First-principles data

formula  symmetry  system  method  net magnetic moment [μB per atom]
Mn4ZnO8  C2/m  +0.8% biaxial strain in the (001) plane  PBE  0.1
WVS4  P-6m2  -  PBE+D3(BJ)  0.1